In-Ga-O in the amorphous phase (In:Ga at. ratio 2:1), O atom (bonded to 2 In and 1 Ga; 3.16 Å from the defect) at an O vacancy (charge 0; the missing O was bonded to 1 In and 2 Ga; nearest metals Ga at 1.7 Å, Ga at 2.0 Å, In at 2.4 Å, In at 2.9 Å and Ga at 3.7 Å)
functional: DFT (r2SCAN)
remark: not checked against measurements; a learned potential made the glass; it may ionize in a larger cell; with the core hole its sign may differ
initial-state O 1s core-level binding energy shift relative to the O average in the defect-free film: -0.03 eV
O 1s BE shift (initial state only, same atom, defective minus pristine): -0.04 eV